| Formula | Space group | Theory | m_n* parallel to the (001) plane [m_e] |
|---|---|---|---|
| NaVIO6 | P312 | r2SCAN | 5.3 |